First-principles data

crystal & space group & case & theory & remark & highest optical phonon frequency at Γ [1/cm] \\
\hline
MoNi$_3$ & Pm$\bar{3}$n, cubic & - & EAM (force field) & without LO-TO splitting & 349 \\
Mg$_2$PdO$_4$ & Cmmm, orthorhombic & - & MACE-MPA-0 (machine-learned potential) & without LO-TO splitting & 482 \\
UAl$_3$ & Pm$\bar{3}$m, cubic & - & HSEsol & not the ground state; doubtful; without LO-TO splitting & 273 \\
NbMo$_3$ & Immm, orthorhombic & - & PBEsol & without LO-TO splitting & 272 \\
Hg$_3$Mg$_5$S$_7$Se & P3m1, trigonal & - & PET-MAD-S 1.6 (machine-learned potential) & without LO-TO splitting & 390 \\
MoRuCo$_4$ & F$\bar{4}$3m, cubic & - & PET-OMat-S (machine-learned potential) & without LO-TO splitting & 400 \\
GeSeTe & Immm & - & rVV10 & without LO-TO splitting & 256 \\
Nb$_2$Mo$_3$ & R$\bar{3}$m, rhombohedral & - & MACE-MPA-0 (machine-learned potential) & without LO-TO splitting & 235 \\
CoAgCu2 & P2/m & - & LDA & without LO-TO splitting & 293 \\
K$_2$Zn$_3$Cd$_5$P$_2$As$_4$ & Fmm2, orthorhombic & - & SevenNet-0 (machine-learned potential) & without LO-TO splitting & 214 \\
Mn$_4$Fe$_2$PtNi$_3$ & P4mm, tetragonal & - & MACE-MPA-0 (machine-learned potential) & without LO-TO splitting & 221 \\
BaRhO6I & P312 & - & MACE-MPA-0 (machine-learned potential) & without LO-TO splitting & 582 \\
Ti$_5$Ni$_4$Al & P4/mmm, tetragonal & - & PBEsol & without LO-TO splitting & 309 \\
CuGePS & R3m, rhombohedral & - & HSE06 & without LO-TO splitting & 426 \\
CdSrSc$_4$O$_8$ & P$\bar{3}$1m, trigonal & - & PBEsol & without LO-TO splitting & 857 \\
Zr3Pb3C4Ge2 & Pmm2 & - & PET-OMAD-S (machine-learned potential) & without LO-TO splitting & 600 \\
In2W3O12 & Pbcn & +1.5% biaxial strain in the (001) plane & PBEsol & without LO-TO splitting & 1011 \\
TiCoCuAl & F$\bar{4}$3m, cubic & - & PET-OMat-S (machine-learned potential) & without LO-TO splitting & 309 \\
Y$_2$MnZrS$_6$ & R3, rhombohedral & - & PET-OMat-S (machine-learned potential) & without LO-TO splitting & 329 \\
Ru3Ni3Ge2Si2 & Cm & - & PET-OMat-S (machine-learned potential) & without LO-TO splitting & 394 \\
C$_{18}$H$_{10}$Te$_4$ & P$\bar{1}$, triclinic & under an applied pressure of 4.5 GPa & PET-OMat-S+D3(BJ) (machine-learned potential) & without LO-TO splitting & 3226 \\
PtCu$_6$ & Fmmm, orthorhombic & - & PBEsol & without LO-TO splitting & 261 \\
KTaO$_2$ & R3m, rhombohedral & - & PBEsol & without LO-TO splitting & 619 \\
UNi5 & F-43m & +3% biaxial strain in the (001) plane & GAM & without LO-TO splitting & 359 \\
C6H3F5O3Se & P-1 & at 1 GPa & rVV10 & without LO-TO splitting & 3234 \\
TaO$_2$ & I4$_1$/a, tetragonal & under +1.5% shear between [110] and [001] & PBEsol & without LO-TO splitting & 768 \\
Li$_2$Pb$_2$Se$_3$ & C2/m, monoclinic & - & optB88-vdW & without LO-TO splitting & 374 \\
ZnSiPSb & Cc, monoclinic & - & MACE-MPA-0 (machine-learned potential) & without LO-TO splitting & 410 \\
PSeCl & P21/m & - & r2SCAN+D3(BJ) & doubtful: it relaxed to a cell whose proportions differ from the given one's by over 8%; without LO-TO splitting & 399 \\
C$_6$H$_4$BrNO & P2$_1$, monoclinic & - & rVV10 & without LO-TO splitting & 3147 \\
WRu6Si5 & Cmmm & - & PET-OMat-S (machine-learned potential) & without LO-TO splitting & 396 \\
FeCo$_2$Ni & I$\bar{4}$m2, tetragonal & - & LDA & without LO-TO splitting & 292 \\